An Ag-for-Cu substitution (AgCu) in CuFPSn in P4/mmm (dopant: Ag, 12.5%) was studied in AM05, where its density of states within about 0.4 eV of the Fermi energy equals 0.152 states/eV per atom.
CoNiAl2 in P4/mmm was studied in GGA-PBE, where its unit-cell parameter a equals 2.892 Å, its unit-cell edge length c equals 5.690 Å, its ρ equals 5.987 g/cm^3, its nearest-neighbor distance averaged over all atoms equals 2.484 Å and its smallest interatomic separation equals 2.477 Å.
A (11-20)-oriented surface of NaNdS2 (sodium neodymium sulfide) in R-3m (slab thickness = 4.1 Å) was studied in GGA-PBE, where its nearest-neighbor distance averaged over all atoms equals 2.658 Å, its film thickness (nucleus to nucleus) equals 2.043 Å and its smallest interatomic separation equals 2.634 Å.
A 2D form of Janus SSeSn (layer number N = 1) was studied in DFT-LDA (remark: doubtful), where its conduction band minimum below the vacuum level equals 5.93 eV.